Calculated properties

Calculations on near-interfacial nitrogen vacancy in the SiO2/GaN(1-100) system (in the GaN, 0.6 Å away from interface 2, site bonded to 3 gallium and 1 silicon atoms) with HISS (remark: one site in one model; the defect moves or rebonds away from this site; the same calculation in HSE06 missed its lab check) yield a transition level above valence band of GaN (+1/-1) of 3.65 eV.

Calculations on the gas-phase dissociative electron attachment e⁻ + InH2(OMe) → InH2⁻ + OCH3 with CCSD(T)//ωB97X-D3(BJ) (remark: not checked against measurements) yield a thermochemical threshold energy at 0 K of 2.01 eV.

With PBE0-D3(BJ)//ωB97X-D3(BJ), we obtain for the gas-phase dissociation GeHMeCl → GeHMe + Cl (remark: not checked against measurements) a bond dissociation energy at 0 K of 3.22 eV.

With B2GP-PLYP-D3(BJ)//ωB97X-D3(BJ), we obtain for the gas-phase dissociative electron attachment e⁻ + tBuNHNH2 → CH3C(CH2)(CH3)NHNH2⁻ + H (parent molecule: tert-butylhydrazine) (remark: not checked against measurements) a thermochemical threshold energy at 0 K of 3.70 eV.

Calculations on the first transition state in the aqueous cleavage of the Si-N bond of SiF3-N(SiH3)2 (a cluster model of silicon nitride) by H3PO4 with H3O⁺ (3 further explicit waters, etchant at 1 mol/L, its parts already together, associative path; at this point: Si-O forms) with B3LYP-D4/C-PCM yield a Si-N distance (bond to the leaving group) of 1.691 Å, a magnitude of the imaginary frequency of 96 cm-1, a Si-O distance (forming bond) of 2.285 Å and an angle between the forming bond and the bond to the leaving group of 84 degrees.

Calculations on an O atom (bonded to 2 In, 1 Ga and 1 Zn; 2.91 Å from the defect) at an O vacancy (charge +2; the missing O was bonded to 1 In and 2 Zn; nearest metals In at 2.2 Å, Zn at 2.4 Å, Zn at 2.5 Å, Ga at 2.7 Å and Ga at 2.8 Å) in amorphous InGaZnO4 with r2SCAN meta-GGA (remark: such values missed their lab check; a learned potential made the glass) yield a quadrupole coupling C_Q of ¹⁷O of -1.61 MHz and a field-gradient asymmetry η of 0.54.

Calculations on the reaction Si-O + H2O → Si-OH + H-O of one molecule with one Si-O bond in borophosphosilicate glass (Si28B6P4O75, B:P:Si = 3:2:14) (single typical site: bond length 1.62 Å, Si under attack with 4 O neighbors, departing O with 2 Si neighbors and a bond angle of 143°) with r2SCAN on r2SCAN+rVV10 geometries (remark: the same calculation in r2SCAN+rVV10 missed its lab check on reaction energies; the glass is a bond-switching model) yield a reaction energy (from the free gas and the empty glass, negative if favourable) of 0.43 eV.

With HSE06 ΔSCF on r2SCAN+rVV10 geometries, we obtain for a C atom (bonded to H and 2 C) of intact adsorbed hexafluoroacetylacetone (enol) on hydroxyl-covered monoclinic HfO2(-111) with OH densities of 2.3 nm⁻² (terminal) and 2.3 nm⁻² (bridging) (coverage 0.76 × 10¹⁴ cm⁻²) (remark: not checked against measurements; at best metastable, as a reacted form is lower; a bond of the surface opens) a core-level C 1s binding-energy shift (relative to C bonded to H and 2 C in gaseous Hhfac) of -2.11 eV.